With DFT-r2SCAN, we obtain for Nd₂O₂Te (neodymium oxytelluride) (No. 139) a 1D u_rms(Nd) at 298 K of 0.075 Å, a 1D u_rms(O) at 298 K of 0.082 Å and a 1D u_rms(Te) at 298 K of 0.104 Å. Calculations on ordered Ba₀.₂Ca₀.₈Se (No. 12) with r2SCAN+rVV10 yield a 1D u_rms(Ba) at 298 K of 0.093 Å, a 1D u_rms(Ca) at 298 K of 0.099 Å and a 1D u_rms(Se) at 298 K of 0.094 Å. With r2SCAN+rVV10, we obtain for beta-beryllium diiodide a 1D u_rms(Be) at 298 K of 0.140 Å and a 1D u_rms(I) at 298 K of 0.146 Å. With r2SCAN+U, we obtain for orthorhombic Ca₃Mn₂O₇ (No. 36) a 1D u_rms(Ca) at 298 K of 0.080 Å, a 1D u_rms(Mn) at 298 K of 0.053 Å and a 1D u_rms(O) at 298 K of 0.081 Å. Calculations on Cu3Au-type Mn₃Rh with DFT-r2SCAN yield a 1D u_rms(Mn) at 298 K of 0.074 Å and a 1D u_rms(Rh) at 298 K of 0.069 Å. With DFT-r2SCAN, we obtain for RaPbSi2O6 (Cmcm) a 1D u_rms(Ra) at 298 K of 0.090 Å, a 1D u_rms(Pb) at 298 K of 0.090 Å, a 1D u_rms(Si) at 298 K of 0.079 Å and a 1D u_rms(O) at 298 K of 0.120 Å. Calculations on Hg(NH₂)Cl (mercury(II) amidochloride) (No. 51) with r2SCAN+rVV10 yield a 1D u_rms(Hg) at 298 K of 0.146 Å, a 1D u_rms(N) at 298 K of 0.147 Å, a 1D u_rms(H) at 298 K of 0.202 Å and a 1D u_rms(Cl) at 298 K of 0.157 Å. With r2SCAN+rVV10, we obtain for SrHgGeSe4 (Ama2) a 1D u_rms(Sr) at 298 K of 0.129 Å, a 1D u_rms(Hg) at 298 K of 0.211 Å, a 1D u_rms(Ge) at 298 K of 0.107 Å and a 1D u_rms(Se) at 298 K of 0.120 Å. With DFT-r2SCAN, we obtain for BaNp(PO₄)₂ (No. 15) a 1D u_rms(Ba) at 298 K of 0.111 Å, a 1D u_rms(Np) at 298 K of 0.074 Å, a 1D u_rms(P) at 298 K of 0.075 Å and a 1D u_rms(O) at 298 K of 0.096 Å. With DFT-r2SCAN, we obtain for LaOSe (Cmce) a 1D u_rms(La) at 298 K of 0.076 Å, a 1D u_rms(O) at 298 K of 0.089 Å and a 1D u_rms(Se) at 298 K of 0.109 Å. Calculations on LaCuMgS₃ (No. 11) with DFT-r2SCAN yield a 1D u_rms(La) at 298 K of 0.085 Å, a 1D u_rms(Cu) at 298 K of 0.113 Å, a 1D u_rms(Mg) at 298 K of 0.102 Å and a 1D u_rms(S) at 298 K of 0.089 Å. With DFT-r2SCAN, we obtain for ScSnF₇ (No. 14) a 1D u_rms(Sc) at 298 K of 0.074 Å, a 1D u_rms(Sn) at 298 K of 0.069 Å and a 1D u_rms(F) at 298 K of 0.113 Å. Calculations on perovskite lanthanum scandium oxide with DFT-r2SCAN yield a 1D u_rms(La) at 298 K of 0.073 Å, a 1D u_rms(Sc) at 298 K of 0.062 Å and a 1D u_rms(O) at 298 K of 0.085 Å. With DFT-r2SCAN, we obtain for ordered Sr₀.₇₅Ca₀.₂₅SnO₃ (No. 6) a 1D u_rms(Sr) at 298 K of 0.079 Å, a 1D u_rms(Ca) at 298 K of 0.093 Å, a 1D u_rms(Sn) at 298 K of 0.053 Å and a 1D u_rms(O) at 298 K of 0.085 Å. With DFT-r2SCAN, we obtain for Ni₇PdSi₈ (No. 2) a 1D u_rms(Ni) at 298 K of 0.068 Å, a 1D u_rms(Pd) at 298 K of 0.065 Å and a 1D u_rms(Si) at 298 K of 0.071 Å. With DFT-r2SCAN, we obtain for pseudowollastonite-type BaGeO3 (C2/c) a 1D u_rms(Ba) at 298 K of 0.092 Å, a 1D u_rms(Ge) at 298 K of 0.083 Å and a 1D u_rms(O) at 298 K of 0.108 Å. Calculations on TlLuTe₂ (No. 166) with r2SCAN+rVV10 yield a 1D u_rms(Tl) at 298 K of 0.151 Å, a 1D u_rms(Lu) at 298 K of 0.101 Å and a 1D u_rms(Te) at 298 K of 0.101 Å. Calculations on triclinic cobalt(II) metavanadate with r2SCAN+U yield a 1D u_rms(Co) at 298 K of 0.076 Å, a 1D u_rms(V) at 298 K of 0.068 Å and a 1D u_rms(O) at 298 K of 0.087 Å. With DFT-r2SCAN, we obtain for Nb4NiP (P4/mcc) a 1D u_rms(Nb) at 298 K of 0.062 Å, a 1D u_rms(Ni) at 298 K of 0.060 Å and a 1D u_rms(P) at 298 K of 0.065 Å. With r2SCAN+rVV10, we obtain for Ba₃LaInS₆ (No. 167) a 1D u_rms(Ba) at 298 K of 0.098 Å, a 1D u_rms(La) at 298 K of 0.089 Å, a 1D u_rms(In) at 298 K of 0.089 Å and a 1D u_rms(S) at 298 K of 0.099 Å. With r2SCAN+U, we obtain for FeGaIrO₆ (No. 163) a 1D u_rms(Fe) at 298 K of 0.070 Å, a 1D u_rms(Ga) at 298 K of 0.067 Å, a 1D u_rms(Ir) at 298 K of 0.052 Å and a 1D u_rms(O) at 298 K of 0.071 Å. Calculations on ordered Cs₂K₀.₅Li₀.₅FeF₆ (No. 166) with r2SCAN+U yield a 1D u_rms(Cs) at 298 K of 0.143 Å, a 1D u_rms(K) at 298 K of 0.112 Å, a 1D u_rms(Li) at 298 K of 0.148 Å, a 1D u_rms(Fe) at 298 K of 0.103 Å and a 1D u_rms(F) at 298 K of 0.152 Å. With DFT-r2SCAN, we obtain for MoCr₂Si₆ (No. 21) a 1D u_rms(Mo) at 298 K of 0.044 Å, a 1D u_rms(Cr) at 298 K of 0.050 Å and a 1D u_rms(Si) at 298 K of 0.061 Å. Calculations on RbAu₃Se₂ (No. 164) with r2SCAN+rVV10 yield a 1D u_rms(Rb) at 298 K of 0.197 Å, a 1D u_rms(Au) at 298 K of 0.169 Å and a 1D u_rms(Se) at 298 K of 0.160 Å. With r2SCAN+U+rVV10, we obtain for MoO₂ (molybdenum(IV) oxide) (No. 160) a 1D u_rms(Mo) at 298 K of 0.056 Å and a 1D u_rms(O) at 298 K of 0.070 Å. With r2SCAN+rVV10, we obtain for Ag3TaSe3S (R3m) a 1D u_rms(Ag) at 298 K of 0.191 Å, a 1D u_rms(Ta) at 298 K of 0.115 Å, a 1D u_rms(Se) at 298 K of 0.154 Å and a 1D u_rms(S) at 298 K of 0.150 Å. Calculations on ZnPdTeO₆ (No. 163) with DFT-r2SCAN yield a 1D u_rms(Zn) at 298 K of 0.085 Å, a 1D u_rms(Pd) at 298 K of 0.056 Å, a 1D u_rms(Te) at 298 K of 0.057 Å and a 1D u_rms(O) at 298 K of 0.075 Å. Calculations on Ag₆GeO₄(SO₄) (No. 141) with DFT-r2SCAN yield a 1D u_rms(Ag) at 298 K of 0.117 Å, a 1D u_rms(Ge) at 298 K of 0.088 Å, a 1D u_rms(S) at 298 K of 0.095 Å and a 1D u_rms(O) at 298 K of 0.122 Å. With DFT-r2SCAN, we obtain for weberite-type Na₂Te₂O₇ a 1D u_rms(Na) at 298 K of 0.125 Å, a 1D u_rms(Te) at 298 K of 0.056 Å and a 1D u_rms(O) at 298 K of 0.091 Å. With r2SCAN+U, we obtain for BiFe₂ScO₆ (No. 146) a 1D u_rms(Bi) at 298 K of 0.078 Å, a 1D u_rms(Fe) at 298 K of 0.069 Å, a 1D u_rms(Sc) at 298 K of 0.070 Å and a 1D u_rms(O) at 298 K of 0.080 Å. With DFT-r2SCAN, we obtain for half-Heusler ScPdBi a 1D u_rms(Sc) at 298 K of 0.085 Å, a 1D u_rms(Pd) at 298 K of 0.086 Å and a 1D u_rms(Bi) at 298 K of 0.079 Å. Calculations on RhIn3 (P42/mnm) with DFT-r2SCAN yield a 1D u_rms(Rh) at 298 K of 0.075 Å and a 1D u_rms(In) at 298 K of 0.132 Å.